r²SCAN predicts that La₆ZnAl₅ (Cmmm, #65) has a volume-specific absorption cross-section σ_abs/V of a small sphere in H₂O (400–700 nm) of 13 μm²/μm³ and a volume-specific absorption cross-section σ_abs/V of a small sphere in H₂O (700–1350 nm) of 3.2 μm²/μm³.
r²SCAN gives ScMgZn₁₁ (C2/m, #12) a volume-specific absorption cross-section σ_abs/V of a small sphere in H₂O (400–700 nm) of 8.1 μm²/μm³ and a volume-specific absorption cross-section σ_abs/V of a small sphere in H₂O (700–1350 nm) of 3.6 μm²/μm³.
r²SCAN gives CaMnCoGe₂ (I4̄m2, #119) a volume-specific absorption cross-section σ_abs/V of a small sphere in H₂O (400–700 nm) of 14 μm²/μm³ and a volume-specific absorption cross-section σ_abs/V of a small sphere in H₂O (700–1350 nm) of 5.2 μm²/μm³.
r²SCAN gives FeCo₄Ir (P4/mmm, #123) a volume-specific absorption cross-section σ_abs/V of a small sphere in H₂O (400–700 nm) of 14 μm²/μm³ and a volume-specific absorption cross-section σ_abs/V of a small sphere in H₂O (700–1350 nm) of 4.3 μm²/μm³.
r²SCAN gives Ca₂IrCuAl₄ (Amm2, #38) a volume-specific absorption cross-section σ_abs/V of a small sphere in H₂O (400–700 nm) of 21 μm²/μm³ and a volume-specific absorption cross-section σ_abs/V of a small sphere in H₂O (700–1350 nm) of 6.0 μm²/μm³.
r²SCAN gives Ba₃InSb₂O₉ (P3̄m1, #164) a volume-specific absorption cross-section σ_abs/V of a small sphere in H₂O (400–700 nm) of 5.7 μm²/μm³ and a volume-specific absorption cross-section σ_abs/V of a small sphere in H₂O (700–1350 nm) of 24 μm²/μm³.
r²SCAN predicts that LaTiPO (P4/nmm, #129) has a volume-specific absorption cross-section σ_abs/V of a small sphere in H₂O (400–700 nm) of 7.8 μm²/μm³ and a volume-specific absorption cross-section σ_abs/V of a small sphere in H₂O (700–1350 nm) of 12 μm²/μm³.
r²SCAN predicts that La₂Au₆Ga (P3̄m1, #164) has a volume-specific absorption cross-section σ_abs/V of a small sphere in H₂O (400–700 nm) of 26 μm²/μm³ and a volume-specific absorption cross-section σ_abs/V of a small sphere in H₂O (700–1350 nm) of 4.7 μm²/μm³.
r²SCAN gives La₆Mg₅Sb (Cmmm, #65) a volume-specific absorption cross-section σ_abs/V of a small sphere in H₂O (400–700 nm) of 21 μm²/μm³ and a volume-specific absorption cross-section σ_abs/V of a small sphere in H₂O (700–1350 nm) of 4.5 μm²/μm³.
r²SCAN gives Sr3Ag7Al2 (R-3m) a volume-specific absorption cross-section σ_abs/V of a small sphere in H₂O (400–700 nm) of 34 μm²/μm³ and a volume-specific absorption cross-section σ_abs/V of a small sphere in H₂O (700–1350 nm) of 3.5 μm²/μm³.
r²SCAN gives Y₂Mg₃Al₂ (Cmmm, #65) a volume-specific absorption cross-section σ_abs/V of a small sphere in H₂O (400–700 nm) of 18 μm²/μm³ and a volume-specific absorption cross-section σ_abs/V of a small sphere in H₂O (700–1350 nm) of 3.4 μm²/μm³.
r²SCAN predicts that Sc₂NiIn₂Sn₄ (Cmmm, #65) has a volume-specific absorption cross-section σ_abs/V of a small sphere in H₂O (400–700 nm) of 12 μm²/μm³ and a volume-specific absorption cross-section σ_abs/V of a small sphere in H₂O (700–1350 nm) of 4.6 μm²/μm³.